DFT results

Calculations on interstitial Cr in InAl3As4 (P-43m) (an ordered alloy) with r²SCAN yield a Bader charge of the Cr atom in charge state +2 of 0.88 e and a Bader charge of the Cr atom in charge state +1 of 0.71 e.
With r²SCAN, we obtain for substitutional chromium on the lead site (Cr_Pb) in lead zirconium oxide (Pbam) (on the 4g site with 4 O neighbours at a mean 2.50 Å) a Bader charge of the Cr atom in charge state +4 of 2.19 e, a Bader charge of the Cr atom in charge state +3 of 2.10 e, a Bader charge of the Cr atom in charge state +1 of 1.79 e, a Bader charge of the Cr atom in charge state 0 of 1.38 e and a Bader charge of the Cr atom in charge state -2 of 1.30 e.